Computed values

Crystal, Symmetry, Method, Remark, Ratio of bulk to shear moduli (K/G), vl [km s⁻¹], Shear wave velocity [km s⁻¹], Average acoustic velocity [km s⁻¹], ΘD [K], Minimum lattice thermal conductivity κ_min [W/m-K]
CoNb2B2, "P4/mbm, tetragonal", r²SCAN, "metallic, and in good metals electrons carry most of the heat", 1.47, 7.89, 4.72, 5.22, 692, 1.9
Mg3Zn8Ga, R3m, r²SCAN, "metallic, and in good metals electrons carry most of the heat", 3.34, 4.21, 1.95, 2.19, 259, 0.71
OsCa3LiO6, "R-3c, rhombohedral", r²SCAN, -, 1.80, 6.14, 3.46, 3.85, 500, 1.4
HgP2, P43212, r²SCAN, -, 1.94, 4.14, 2.29, 2.55, 267, 0.60
AlNi12V3, "P-6m2, hexagonal", r²SCAN, "metallic, and in good metals electrons carry most of the heat", 2.21, 6.58, 3.50, 3.91, 525, 1.5
Y2ZrCu6, P6/mmm, r²SCAN, "metallic, and in good metals electrons carry most of the heat", 4.34, 4.26, 1.79, 2.02, 234, 0.66
Sn4PdCo2, "R-3m, rhombohedral", r²SCAN, "metallic, and in good metals electrons carry most of the heat", 2.13, 4.43, 2.38, 2.66, 298, 0.72
Co2Ti2Y, "I4/mmm, tetragonal", r²SCAN, "metallic, and in good metals electrons carry most of the heat", 3.19, 5.51, 2.59, 2.92, 340, 0.91
Sc3Y4S8, "C2/m, monoclinic", r²SCAN, "metallic, and in good metals electrons carry most of the heat", 1.52, 6.36, 3.76, 4.17, 451, 1.0
δ-ZnAu2C4N4, "C2/c, monoclinic", r²SCAN, -, 2.99, 2.61, 1.25, 1.41, 158, 0.40
Y8C3OSe3, "R-3m, rhombohedral", r²SCAN, "metallic, and in good metals electrons carry most of the heat", 1.50, 5.87, 3.49, 3.86, 419, 0.95
Pd5HfSb, "P4/mmm, tetragonal", r²SCAN, "metallic, and in good metals electrons carry most of the heat", 3.07, 4.42, 2.10, 2.37, 272, 0.72